Simulation summary

Crystal  Symmetry  Functional  Result
Mg<sub>2</sub>CuIn<sub>8</sub>  P4/mmm  DFT-r2SCAN  enthalpy of formation -0.04 eV/atom
Sr<sub>4</sub>RhO<sub>6</sub>  R-3c  DFT-r2SCAN  ab-plane hole mass 2.3 m0; effective mass of holes in the c direction 3.3 m0